Calculated properties

A surface Hf atom (bonded to 5 O, and to N of the adsorbate; 0.6 Å below the adsorbate-free surface's top heavy atom; one of 2 alike) beside reacted Ta(NMe2)5 (split into C8H24N4Ta (on Hf and O) and C2H6N (on Hf)) on HfO2(001) (monoclinic, clean surface) (θ = 0.95 nm⁻²) was studied in HSE06 ΔSCF on r2SCAN+rVV10 geometries (remark: its lab check passed, but had no case like this; the surface is metastable, as it has a lower form; includes a rearrangement of the slab; other products may be lower; less sure for a transition metal in a compound), where its Hf 4f7/2 core-level shift with respect to the substrate line equals -0.49 eV.